Simulation summary

Calculations on an Al atom (bonded to 3 O at 1.76 to 1.78 Å and 1 N at 1.82 Å; bonded to the added N; 0.5 Å into the amorphous Al2O3 from the interface) at an O vacancy with added NH (charge 0; 1.2 Å into the amorphous InGaZnO4 from the interface) in a stack of amorphous InGaZnO4 with an amorphous Al2O3 overlayer with PBEsol ΔSCF on HSE06 geometries (remark: atoms' shifts narrowly missed their lab check; one small model of the interface; the frozen core made Al's shifts 12% off in test molecules) yield a core-level Al 2p binding-energy shift (relative to the mean line inside the amorphous Al2O3 without the defect) of -0.40 eV, an initial-state part of the Al 2p shift (relative to the mean line inside the amorphous Al2O3 without the defect) of -0.21 eV and a final-state (screening) part of the Al 2p shift (relative to the mean line inside the amorphous Al2O3 without the defect) of -0.19 eV.

Calculations on a C–Si defect pair (C_O–Si_Al) in α-Al2O3 (charge -1, C1 symmetry, local vibrational mode: the 2nd highest of 2) with r2SCAN (remark: its lab check passed, but had no case like this) yield a harmonic wavenumber of 961 cm-1, a harmonic wavenumber (³⁰Si in place of ²⁸Si at the defect's Si) of 960 cm-1 and a harmonic wavenumber (¹³C in place of ¹²C at the defect's C) of 933 cm-1.

Calculations on a C atom (bonded to 3 H and N; one of 10 alike) of intact adsorbed Ta(NMe2)5 on a-InGaZnO4 functionalized with OH at 6.9 groups/nm² (θ = 0.86 nm⁻²) with HSE06 ΔSCF on r²SCAN+rVV10 geometries (remark: its lab check passed, but had no case like this; one small patch, and a learned potential made the glass; the surface is metastable, as it has a lower form; at best metastable, as a reacted form is lower) yield a core-level C 1s binding energy (from the vacuum level of the adsorbate-free surface, calibrated to one measured line) of 289.98 eV.

Calculations on a freestanding 0.8-nm-diameter nanowire oriented along the [110] direction of PtAl in P2_13, No. 198 (24 atoms per unit cell, composition Al12Pt12, T = 300 K, transport along the wire axis, projected onto atomic spheres) with r2SCAN yield a share of the ballistic conductance (on the undercoordinated atoms) of 92.0 %.

With r²SCAN+rVV10 with PBEsol's Born charges and ε∞, we obtain for Sr4Hf3O10 in P21/c (remark: the Ruddlesden-Popper cell can't hold tilts that may lower it) a static dielectric constant (at 0 K) of 25.0.

Calculations on an O atom (bonded to 2 In, 1 Ga and 1 Zn; 2.62 Å from the defect) at interstitial H (charge -1; as H on metal; nearest metals Zn at 1.8 Å, In at 1.8 Å, Ga at 2.5 Å, Ga at 3.1 Å and In at 3.2 Å) in In-Ga-Zn oxide (amorphous, 2:2:1 metal atomic ratio) with r2SCAN (remark: such values missed their lab check; a learned potential made the glass; usually not the lowest form at this charge; the sign means little, as η is near 1) yield a quadrupole coupling C_Q of ¹⁷O of 2.66 MHz and a field-gradient asymmetry η of 0.92.

Calculations on H_i in a-In-Zn-O (In:Zn = 1:2) (156-atom model no. 2) with HISS (remark: a learned potential made the glass; not checked against measurements; corrected for the glass's own relaxation) yield a transition level below conduction band (+1/-1, between each charge's most stable site, counting only the hydride at -1) of -0.81 eV and a transition level below conduction band (+1/-1, between each charge's most stable site) of -0.45 eV.

Calculations on HfCl4 adsorbed on a full inhibitor layer of pivalic acid (bound by tBuCOOH + OH* → C5H9O2* + H2O; 2.8 per nm²) on amorphous SiO2 with 4.1 OH per 100 Å² of surface (1.45 nm² periodic slab model) with transition-state theory on r²SCAN+rVV10 (remark: not checked against measurements; one patch of a glass that a learned potential made; the slab has a lower form; with estimated vibrations) yield a Arrhenius activation energy of molecular desorption (250 °C) of 1.11 eV, a log10 of the prefactor of molecular desorption in s⁻¹ (250 °C) of 17.9, a log10 of the rate constant of molecular desorption in s⁻¹ (150 °C) of 4.6, a log10 of the rate constant of molecular desorption in s⁻¹ (250 °C) of 7.2 and a log10 of the rate constant of molecular desorption in s⁻¹ (350 °C) of 8.9.